Computed values

Compound & Case & Functional & Remark & Result \\
\hline
TiAl(101)/ZrC(001) interface & - & r2SCAN+rVV10 & this method failed its lab check & interface separation energy 2.57 J/m2; work of adhesion (limited to the metal's work of cohesion) 2.57 J/m2; equilibrium contact angle 75 ° \\
W in place of Ti at the interface of TiSi(001) on Si(111) & 1.95×10¹⁴ per cm² & r2SCAN & an idealized interface; this method failed its lab check & change in n-type Schottky barrier height (doped − undoped) -0.11 eV \\
Mo-doped Ti at 550 K & - & r2SCAN & - & Gibbs free energy of grain boundary segregation -0.405 eV; solute segregation energy at the strongest trapping site -0.762 eV; excess volume per solute atom -2.280 Å3 \\
cubic V$_3$Sb(110)/CaFe2O4-type SrY$_2$O$_4$(001) interface & - & r2SCAN+rVV10 with HSE06 band edges & this method failed a lab check: a barrier's change between two metals on one substrate & electron barrier height 0.71 eV; hole barrier height 4.59 eV \\
tetragonal TmOI(001)/monoclinic Ga$_2$O$_3$(100) interface & - & r2SCAN+rVV10 with HSE06 band edges & 4f levels left out & barrier height for holes going from TmOI to Ga$_2$O$_3$ 1.68 eV; barrier height for electrons going from Ga$_2$O$_3$ to TmOI 1.52 eV \\
rock-salt HoS(100)/tetragonal Ga$_2$AsP(001) [zincblende (100)] interface & - & r2SCAN+rVV10 with HSE06 band edges & this method failed a lab check: a barrier's change between two metals on one substrate; 4f levels left out & electron barrier height 1.07 eV; hole barrier height 0.69 eV \\
P6/mmm YGa2(11-20) on P63/mmc CaIn2P2(0001) & - & r2SCAN+rVV10 & - & shortest interfacial contact distance 2.64 Å; interface dipole Δ 0.12 eV \\
columbite MgNb$_2$O$_6$(100)/orthorhombic LaYO$_3$(110) interface & - & r2SCAN+rVV10 & - & work of separation per unit area 1.56 J/m2; shortest interfacial contact distance 1.93 Å; interface dipole Δ 0.94 eV \\
Cr contact on β-Ga$_2$O$_3$(001) & - & r2SCAN & - & specific interfacial energy 2.14 J/m2 \\
cubic YMg(111)/trigonal Mg$_4$Ta$_2$O$_9$(0001) interface & - & r2SCAN+rVV10 & - & shortest interfacial contact distance 2.43 Å; interface dipole Δ 1.40 eV \\
RhSn$_2$ contact on GaN(000$\bar{1}$) & - & r2SCAN with HSE06 band edges & this method failed its lab check & electron barrier height 1.97 eV; hole barrier height 1.18 eV \\
Cd(0001)/β-silicon nitride-structured Si$_3$N$_4$(10$\bar{1}$0) interface & - & r2SCAN+rVV10 with HSE06 band edges & - & electron barrier height 3.94 eV \\